DFT results

We ran r2SCAN on cubic PtCuBe2 (#225) and found that its density is 10.86 g/cm³, its energy above competing phases is 12 meV/atom, its cohesive energy is 4.77 eV/atom and its states at Fermi level is 0.29 per eV per atom.
Experimentally, La2NiO4 (Fmmm) has a density of 7.02 g/cm³ (powder, 298 K, from literature cell parameters, X-ray density). We ran r²SCAN+U on La2NiO4 (P4/nmm) and found that its density is 6.70 g/cm³ and its energy above competing phases is 28 meV/atom.
We ran r2SCAN on Ti3RhCu (I4mm) and found that its density is 6.87 g/cm³, its energy above competing phases is 67 meV/atom, its cohesive energy is 5.07 eV/atom and its states at Fermi level is 0.69 per eV per atom.
We ran r2SCAN on orthorhombic CsKSrBr4 (#74) and found that its density is 2.96 g/cm³, its energy above competing phases is 56 meV/atom and its cohesive energy is 3.39 eV/atom.
When orthorhombic HfGa4 (#63) is calculated with PBE, the density is 8.68 g/cm³, the energy above competing phases is 73 meV/atom, the cohesive energy is 3.61 eV/atom and the states at Fermi level is 0.48 per eV per atom.
We ran r2SCAN on Ba2Ag3O4Br2 (I4/mmm) and found that its density is 5.50 g/cm³, its energy above competing phases is 64 meV/atom, its cohesive energy is 3.75 eV/atom and its states at Fermi level is 0.12 per eV per atom.
When orthorhombic Cs2KOsO6 (#44) is calculated with r2SCAN, the density is 5.28 g/cm³ and the cohesive energy is 4.17 eV/atom.
We ran PBE on orthorhombic Cs2AgTaTe4 (#70) and found that its density is 5.09 g/cm³, its energy above competing phases is -43 meV/atom and its cohesive energy is 3.40 eV/atom.
We ran r²SCAN+rVV10 on trigonal TlRhSn2S6 (#162) and found that its density is 4.59 g/cm³, its energy above competing phases is -34 meV/atom and its cohesive energy is 3.95 eV/atom.
When tetragonal NdMnCuGe2 (#131) is calculated with r2SCAN, the density is 7.42 g/cm³ and the states at Fermi level is 0.405 per eV per atom.
Experiment gives MoP (P-6m2) a density of 7.34 g/cm³ (hexagonal, 298 K). When hexagonal molybdenum monophosphide (#187) is calculated with r2SCAN, the density is 7.31 g/cm³, the energy above competing phases is -114 meV/atom, the cohesive energy is 5.22 eV/atom and the states at Fermi level is 0.37 per eV per atom.
We ran r²SCAN+U+rVV10 on Mn2CrBrCl5 (Pmn21) and found that its density is 3.39 g/cm³ and its energy above competing phases is 36 meV/atom.
When cubic V6NiGa (#200) is calculated with r²SCAN+rVV10, the density is 7.01 g/cm³, the cohesive energy is 4.89 eV/atom and the states at Fermi level is 1.06 per eV per atom.
When monoclinic Cu2PdCl4 (#14) is calculated with r²SCAN+rVV10, the density is 4.46 g/cm³, the energy above competing phases is 22 meV/atom and the cohesive energy is 3.23 eV/atom.
We ran r²SCAN+D3 on triclinic (NS2Cl2)2(S2O3) (#1) and found that its density is 2.19 g/cm³.
We ran r2SCAN on monoclinic Na4Fe2O5 (#12) and found that its density is 3.09 g/cm³, its energy above competing phases is 134 meV/atom and its cohesive energy is 4.11 eV/atom.